Formula, Symmetry, Functional, Remark, Result
ZrCoSn (11-21) surface, P-62m, RPBE, -, N adsorption energy (RPBE) -1.34 eV
PtTl (10-10) surface, P63/mmc, RPBE, relaxed again to a volume 9% larger than its try's, RPBE adsorption energy of CO -1.26 eV; RPBE adsorption energy of COOH -0.19 eV; CO adsorption energy minus COOH adsorption energy using the RPBE functional -1.07 eV